{"formula": "Y₂Fe₄SnGe₃", "sg": "Amm2", "xc": "r²SCAN", "enthalpy of formation [eV per atom]": -0.4}
{"formula": "Cs₃K₂GeO₃(NH)(NH₂)", "sg": "Pc", "xc": "r²SCAN", "enthalpy of formation [eV per atom]": -1.0}
{"formula": "Co₅Si₁₀Bi₂", "sg": "P3̄m1", "case": "no spin", "xc": "r2SCAN+rVV10", "enthalpy of formation [eV per atom]": -0.3}
{"formula": "La₂NiSnO₆", "sg": "P2₁/c", "xc": "HSE", "enthalpy of formation [eV per atom]": -2.6}
{"formula": "HfWO₄", "sg": "P2₁/c", "xc": "r²SCAN", "enthalpy of formation [eV per atom]": -2.9}
{"formula": "LaRuSiO5", "sg": "P-1", "xc": "HSE", "enthalpy of formation [eV per atom]": -2.5}
{"formula": "Mn₂SiO₄", "sg": "Fddd", "lab value": "Mn2SiO4 (Pnma): formation enthalpy -1730.5 kJ/mol (298 K)", "xc": "HSE", "enthalpy of formation [eV per atom]": -2.4}
{"formula": "BiAlO₃", "sg": "P2₁", "xc": "r²SCAN", "enthalpy of formation [eV per atom]": -2.2}
{"formula": "TlIn₃Al₄Se₈", "sg": "P1̄", "xc": "r2SCAN+rVV10", "enthalpy of formation [eV per atom]": -0.8}
{"formula": "Co₃NiCu₆", "sg": "R3m", "xc": "r²SCAN", "enthalpy of formation [eV per atom]": 0.0}
{"formula": "Ir3BSb", "sg": "P21/m", "xc": "r2SCAN+rVV10", "enthalpy of formation [eV per atom]": -0.1}
{"formula": "YNiSn", "sg": "Pnma", "xc": "r²SCAN", "enthalpy of formation [eV per atom]": -0.7}
{"formula": "SrLa₂MnO₆", "sg": "Pmmn", "xc": "r2SCAN+U", "enthalpy of formation [eV per atom]": -3.1}
{"formula": "NbVS3", "sg": "P-3", "xc": "r2SCAN+rVV10", "enthalpy of formation [eV per atom]": -1.4}
{"formula": "FeBSe3", "sg": "Cc", "xc": "r2SCAN+rVV10", "enthalpy of formation [eV per atom]": -0.2}
{"formula": "Ti₂TaS₅", "sg": "P6₃/mmc", "xc": "r2SCAN+rVV10", "enthalpy of formation [eV per atom]": -1.4}
{"formula": "SnV₂O₅", "sg": "C2/c", "xc": "r2SCAN+U", "enthalpy of formation [eV per atom]": -2.3}
{"formula": "Fe₃TcO₈", "sg": "C2", "xc": "r²SCAN", "enthalpy of formation [eV per atom]": -1.4}
{"formula": "ScW", "sg": "P2/c", "xc": "r²SCAN", "enthalpy of formation [eV per atom]": 0.2}
{"formula": "Zn3Be2O5", "sg": "P3", "xc": "r²SCAN", "enthalpy of formation [eV per atom]": -2.1}
{"formula": "ZrRu₂O₇", "sg": "Cmmm", "xc": "r2SCAN+rVV10", "enthalpy of formation [eV per atom]": -1.7}
{"formula": "NiTaN₂", "sg": "R3̄m", "xc": "r²SCAN", "enthalpy of formation [eV per atom]": -0.6}
{"formula": "Fe₆Be₂₇B₄", "sg": "R3̄m", "xc": "r²SCAN", "enthalpy of formation [eV per atom]": -0.1}
{"formula": "Cu2ZnAs2", "sg": "I4/mmm", "xc": "r2SCAN+rVV10", "enthalpy of formation [eV per atom]": 0.2}
{"formula": "BaGa₃SbO₅", "sg": "Cm", "xc": "r²SCAN", "enthalpy of formation [eV per atom]": -1.9}
{"formula": "ScFe", "sg": "Pmc2₁", "xc": "r²SCAN", "enthalpy of formation [eV per atom]": -0.1}
{"formula": "RhVTe2", "sg": "P-3m1", "xc": "r2SCAN+rVV10", "enthalpy of formation [eV per atom]": -0.4}
{"formula": "NiTeSe₅", "sg": "P1", "xc": "r2SCAN+rVV10", "enthalpy of formation [eV per atom]": -0.1}
{"formula": "ThRu₃B₂", "sg": "P6/mmm", "xc": "r²SCAN", "enthalpy of formation [eV per atom]": -0.5}
{"formula": "Sn₂Nb₂O₅", "sg": "P2₁/c", "xc": "r2SCAN+rVV10", "enthalpy of formation [eV per atom]": -2.2}
{"formula": "NaAgXeO₂", "sg": "P1̄", "xc": "r²SCAN", "enthalpy of formation [eV per atom]": -0.6}
{"formula": "Bi₂PtO₆", "sg": "P2₁2₁2₁", "case": "no spin", "xc": "r2SCAN+rVV10", "enthalpy of formation [eV per atom]": -1.0}